First-principles data

Task: estimate the PBE0-D3(BJ)/SMD//B3LYP-D4 with 12 explicit outer waters result for [Y(OH)(H2O)7]²⁺ = [Y(OH)2(H2O)5]⁺ + H2O + H⁺ (aqueous) (remark: the same calculation in ωB97M-V/SMD missed its lab check; the method's mean absolute error on like measurements is 2.2 log units).
Answer: negative base-10 logarithm of the acid dissociation constant at 25 °C 5.8

Q: What does PBE0-D3(BJ)/SMD//B3LYP-D4 with no outer waters and a literature proton hydration energy give for the ionization of [Ce(H3SiO4)(H2O)7]²⁺ in water to H⁺ and the conjugate base [Ce(H3SiO4)(OH)(H2O)6]⁺ (ligand, in any protonation state: silicate) (remark: the same calculation in ωB97M-V/SMD missed its lab check; the method's mean absolute error on like measurements is 4.1 log units)?
A: The negative base-10 logarithm of the acid dissociation constant at 25 °C is 11.0.

Q: What does LC-ωPBE-D3(BJ)/SMD//B3LYP-D4 with no outer waters and a literature proton hydration energy give for [FeF2(H2O)4]⁺(aq) = [FeF2(OH)(H2O)3](aq) + H⁺(aq) (remark: the same calculation in ωB97M-V/SMD missed its lab check; the method's mean absolute error on like measurements is 4.1 log units)?
A: The negative base-10 logarithm of the acid dissociation constant at 25 °C is 4.2.

Task: estimate the ωB97M-V/SMD//B3LYP-D4 with no outer waters and a literature proton hydration energy result for the ionization of [WO(C2O4)(OH)2(H2O)] in water to its conjugate base [WO2(C2O4)(OH)(H2O)]⁻ and H⁺ (ligand, in any protonation state: oxalate) (remark: this method missed its lab check; the method's mean absolute error on like measurements is 4.1 log units).
Answer: negative base-10 logarithm of the acid dissociation constant at 25 °C -6.4 and ΔG° of reaction at 25 °C -36.8 kJ mol⁻¹

Task: estimate the r2SCAN-D4/SMD//B3LYP-D4 with no outer waters and a literature proton hydration energy result for the ionization of [Sb(H3SiO4)(OH)2(H2O)] in water to its conjugate base [Sb(H2SiO4)(OH)2(H2O)]⁻ and H⁺ (ligand, in any protonation state: silicate) (remark: the same calculation in ωB97M-V/SMD missed its lab check; the method's mean absolute error on like measurements is 4.0 log units).
Answer: negative base-10 logarithm of the acid dissociation constant at 25 °C 11.5

Task: estimate the ωB97M-V/SMD//B3LYP-D4 with 12 explicit outer waters result for the acid dissociation [BiF(H2O)7]²⁺ ⇌ [BiF(OH)(H2O)3]⁺ + 3 H2O + H⁺ in water (remark: this method missed its lab check; the method's mean absolute error on like measurements is 1.6 log units).
Answer: negative base-10 logarithm of the acid dissociation constant at 25 °C 3.6 and ΔG° of reaction at 25 °C 20.4 kJ mol⁻¹

Q: What does PBE0-D3(BJ)/SMD//B3LYP-D4 with no outer waters and a literature proton hydration energy give for the aqueous equilibrium [CoCl3(H2O)3]⁻ ⇌ [CoCl3(OH)]²⁻ + 2 H2O + H⁺ (remark: the same calculation in ωB97M-V/SMD missed its lab check; the method's mean absolute error on like measurements is 4.1 log units)?
A: The negative base-10 logarithm of the acid dissociation constant at 25 °C is 7.2.

Q: What does PBE0-D3(BJ)/SMD//B3LYP-D4 with no outer waters and a literature proton hydration energy give for the aqueous equilibrium [Pb(C3H4N2)(H2O)4]²⁺ ⇌ [Pb(C3H4N2)(OH)(H2O)2]⁺ + H2O + H⁺ (ligand, in any protonation state: pyrazole) (remark: the same calculation in ωB97M-V/SMD missed its lab check; the method's mean absolute error on like measurements is 4.1 log units)?
A: The negative base-10 logarithm of the acid dissociation constant at 25 °C is 5.3.

Q: What does ωB97M-V/SMD//B3LYP-D4 with no outer waters and a literature proton hydration energy give for the aqueous equilibrium [LaCl(H2O)7]²⁺ + H2O ⇌ [LaCl(OH)(H2O)7]⁺ + H⁺ (remark: this method missed its lab check; the method's mean absolute error on like measurements is 4.1 log units)?
A: The negative base-10 logarithm of the acid dissociation constant at 25 °C is 12.5 and the ΔG° of reaction at 25 °C is 71.5 kJ mol⁻¹.

Q: What does LC-ωPBE-D3(BJ)/SMD//B3LYP-D4 with no outer waters and a literature proton hydration energy give for the aqueous deprotonation with ligand loss [Pb(OH)(H2O)4]⁺ → [Pb(OH)2(H2O)2] + H2O + H⁺ (remark: the same calculation in ωB97M-V/SMD missed its lab check; the method's mean absolute error on like measurements is 4.1 log units)?
A: The negative base-10 logarithm of the acid dissociation constant at 25 °C is 9.5.

Task: estimate the ωB97M-V/C-PCM//B3LYP-D4 with no outer waters and a literature proton hydration energy result for the ionization of [Zn(C6H6O7)(H2O)3] in water to its conjugate base [Zn(C6H5O7)(H2O)3]⁻ and H⁺ (ligand, in any protonation state: citrate) (remark: the same calculation in ωB97M-V/SMD missed its lab check).
Answer: negative base-10 logarithm of the acid dissociation constant at 25 °C 2.8

Q: What does PBE0-D3(BJ)/SMD//B3LYP-D4 with 12 explicit outer waters give for [Co(H3SiO4)(H2O)5]⁺(aq) = [Co(H3SiO4)(OH)(H2O)4](aq) + H⁺(aq) (ligand, in any protonation state: silicate) (remark: the same calculation in ωB97M-V/SMD missed its lab check; the method's mean absolute error on like measurements is 2.2 log units)?
A: The negative base-10 logarithm of the acid dissociation constant at 25 °C is 7.6.

Q: What does ωB97M-V/SMD//B3LYP-D4 with 12 explicit outer waters give for [In(C6H6O7)(H2O)4]⁺(aq) = [In(C6H5O7)(H2O)4](aq) + H⁺(aq) (ligand, in any protonation state: citrate) (remark: this method missed its lab check; the method's mean absolute error on like measurements is 1.6 log units)?
A: The negative base-10 logarithm of the acid dissociation constant at 25 °C is 0.5 and the ΔG° of reaction at 25 °C is 2.9 kJ mol⁻¹.

Q: What does PBE0-D3(BJ)/SMD//B3LYP-D4 with no outer waters and a literature proton hydration energy give for [VOCl(OH)(H2O)3]⁺(aq) = [VO2Cl(H2O)3](aq) + H⁺(aq) (remark: the same calculation in ωB97M-V/SMD missed its lab check; the method's mean absolute error on like measurements is 4.1 log units)?
A: The negative base-10 logarithm of the acid dissociation constant at 25 °C is -5.0.

Q: What does r2SCAN-D4/SMD//B3LYP-D4 with no outer waters and a literature proton hydration energy give for the aqueous equilibrium [Zn(C6H5O7)(H2O)3]⁻ ⇌ [Zn(C6H5O7)(OH)(H2O)]²⁻ + H2O + H⁺ (ligand, in any protonation state: citrate) (remark: the same calculation in ωB97M-V/SMD missed its lab check; the method's mean absolute error on like measurements is 4.0 log units)?
A: The negative base-10 logarithm of the acid dissociation constant at 25 °C is 11.0.

Q: What does PBE0-D3(BJ)/SMD//B3LYP-D4 with 12 explicit outer waters give for the ionization of [Si(C6H5O2)(OH)3] in water to its conjugate base [Si(C6H4O2)(OH)3]⁻ and H⁺ (ligand, in any protonation state: catecholate) (remark: the same calculation in ωB97M-V/SMD missed its lab check; the method's mean absolute error on like measurements is 2.2 log units)?
A: The negative base-10 logarithm of the acid dissociation constant at 25 °C is 4.1.

Q: What does ωB97M-V/SMD//B3LYP-D4 with no outer waters and a literature proton hydration energy give for the ionization of [Co(OH)3(H2O)3] in water to its conjugate base [Co(OH)4(H2O)2]⁻ and H⁺ (remark: this method missed its lab check; the method's mean absolute error on like measurements is 4.1 log units)?
A: The negative base-10 logarithm of the acid dissociation constant at 25 °C is 10.7 and the ΔG° of reaction at 25 °C is 61.1 kJ mol⁻¹.

Task: estimate the r2SCAN-D4/SMD//B3LYP-D4 with no outer waters and a literature proton hydration energy result for the aqueous deprotonation with ligand loss [VO2(C3H4O4)(H2O)3]⁺ → [VO(C3H2O4)(OH)(H2O)2] + H2O + H⁺ (ligand, in any protonation state: malonate) (remark: the same calculation in ωB97M-V/SMD missed its lab check; the method's mean absolute error on like measurements is 4.0 log units).
Answer: negative base-10 logarithm of the acid dissociation constant at 25 °C -7.4

Task: estimate the PBE0-D3(BJ)/SMD//B3LYP-D4 with no outer waters and a literature proton hydration energy result for [MoO3(H3SiO4)]⁻ = [MoO3(H2SiO4)]²⁻ + H⁺ (aqueous) (ligand, in any protonation state: silicate) (remark: the same calculation in ωB97M-V/SMD missed its lab check; the method's mean absolute error on like measurements is 4.1 log units).
Answer: negative base-10 logarithm of the acid dissociation constant at 25 °C 15.9

Task: estimate the ωB97M-V/C-PCM//B3LYP-D4 with no outer waters and a literature proton hydration energy result for the aqueous deprotonation with ligand loss [Sb(OH)2(H2O)2]⁺ → [Sb(OH)3] + H2O + H⁺ (remark: the same calculation in ωB97M-V/SMD missed its lab check).
Answer: negative base-10 logarithm of the acid dissociation constant at 25 °C -7.2

Q: What does LC-ωPBE-D3(BJ)/SMD//B3LYP-D4 with no outer waters and a literature proton hydration energy give for the formation of [Cd(OH)3(H2O)]⁻ from aqueous [Cd(OH)2(H2O)3] with release of H2O and H⁺ (remark: the same calculation in ωB97M-V/SMD missed its lab check; the method's mean absolute error on like measurements is 4.1 log units)?
A: The negative base-10 logarithm of the acid dissociation constant at 25 °C is 14.6.

Q: What does LC-ωPBE-D3(BJ)/SMD//B3LYP-D4 with no outer waters and a literature proton hydration energy give for the ionization of [Sn(NH3)2(H2O)2]²⁺ in water to H⁺ and the conjugate base [Sn(NH3)2(OH)(H2O)]⁺ (remark: the same calculation in ωB97M-V/SMD missed its lab check; the method's mean absolute error on like measurements is 4.1 log units)?
A: The negative base-10 logarithm of the acid dissociation constant at 25 °C is 3.0.

Task: estimate the LC-ωPBE-D3(BJ)/SMD//B3LYP-D4 with no outer waters and a literature proton hydration energy result for [Zn(C6H5O2)(H2O)4]⁺(aq) = [Zn(C6H4O2)(H2O)4](aq) + H⁺(aq) (ligand, in any protonation state: catecholate) (remark: the same calculation in ωB97M-V/SMD missed its lab check; the method's mean absolute error on like measurements is 4.1 log units).
Answer: negative base-10 logarithm of the acid dissociation constant at 25 °C 9.1

Q: What does r2SCAN-D4/SMD//B3LYP-D4 with 12 explicit outer waters give for the ionization of [RuF(OH)(H2O)4]²⁺ in water to H⁺ and the conjugate base [RuF(OH)2(H2O)3]⁺ (remark: the same calculation in ωB97M-V/SMD missed its lab check; the method's mean absolute error on like measurements is 2.6 log units)?
A: The negative base-10 logarithm of the acid dissociation constant at 25 °C is -2.3.

Q: What does ωB97M-V/C-PCM//B3LYP-D4 with no outer waters and a literature proton hydration energy give for the aqueous equilibrium [Co(OH)2(H2O)4]⁺ ⇌ [Co(OH)3(H2O)3] + H⁺ (remark: the same calculation in ωB97M-V/SMD missed its lab check)?
A: The negative base-10 logarithm of the acid dissociation constant at 25 °C is 4.4.

Task: estimate the ωB97M-V/SMD//B3LYP-D4 with 12 explicit outer waters result for the aqueous equilibrium [Hf(C6H4O2)(OH)2(H2O)2] ⇌ [Hf(C6H4O2)(OH)3(H2O)]⁻ + H⁺ (ligand, in any protonation state: catecholate) (remark: this method missed its lab check; the method's mean absolute error on like measurements is 1.6 log units).
Answer: negative base-10 logarithm of the acid dissociation constant at 25 °C 5.5 and ΔG° of reaction at 25 °C 31.5 kJ mol⁻¹

Q: What does ωB97M-V/SMD//B3LYP-D4 with 12 explicit outer waters give for the aqueous equilibrium [Cu(C2H8N2)(H2O)3]²⁺ ⇌ [Cu(C2H8N2)(OH)(H2O)2]⁺ + H⁺ (ligand, in any protonation state: ethylenediamine) (remark: this method missed its lab check; the method's mean absolute error on like measurements is 1.6 log units)?
A: The negative base-10 logarithm of the acid dissociation constant at 25 °C is 6.7 and the ΔG° of reaction at 25 °C is 38.5 kJ mol⁻¹.

Q: What does ωB97M-V/SMD//B3LYP-D4 with 12 explicit outer waters give for the acid–base equilibrium [Ga(NH3)3(H2O)3]³⁺ ⇌ H⁺ + [Ga(NH3)3(OH)(H2O)2]²⁺ in aqueous medium (remark: this method missed its lab check; the method's mean absolute error on like measurements is 1.6 log units)?
A: The negative base-10 logarithm of the acid dissociation constant at 25 °C is 2.3 and the ΔG° of reaction at 25 °C is 13.0 kJ mol⁻¹.

Q: What does ωB97M-V/C-PCM//B3LYP-D4 with no outer waters and a literature proton hydration energy give for the acid–base equilibrium [Ir(H2O)6]³⁺ ⇌ H⁺ + [Ir(OH)(H2O)5]²⁺ in aqueous medium (remark: the same calculation in ωB97M-V/SMD missed its lab check)?
A: The negative base-10 logarithm of the acid dissociation constant at 25 °C is -10.8.

Q: What does PBE0-D3(BJ)/SMD//B3LYP-D4 with no outer waters and a literature proton hydration energy give for the ionization of [Pd(C3H4N2)(H2O)3]²⁺ in water to H⁺ and the conjugate base [Pd(C3H4N2)(OH)(H2O)2]⁺ (ligand, in any protonation state: pyrazole) (remark: the same calculation in ωB97M-V/SMD missed its lab check; the method's mean absolute error on like measurements is 4.1 log units)?
A: The negative base-10 logarithm of the acid dissociation constant at 25 °C is -0.1.

Task: estimate the ωB97M-V/SMD//B3LYP-D4 with 12 explicit outer waters plus a DLPNO-CCSD(T) correction found without them result for the ionization of [ZrCl2(OH)2(H2O)2] in water to its conjugate base [ZrCl2(OH)3(H2O)]⁻ and H⁺ (remark: the same calculation in ωB97M-V/SMD missed its lab check; the method's mean absolute error on like measurements is 1.9 log units).
Answer: negative base-10 logarithm of the acid dissociation constant at 25 °C 4.1

Q: What does ωB97M-V/C-PCM//B3LYP-D4 with no outer waters and a literature proton hydration energy give for the aqueous equilibrium [Fe(OH)2(H2O)4]⁺ ⇌ [Fe(OH)3(H2O)3] + H⁺ (remark: the same calculation in ωB97M-V/SMD missed its lab check)?
A: The negative base-10 logarithm of the acid dissociation constant at 25 °C is 5.0.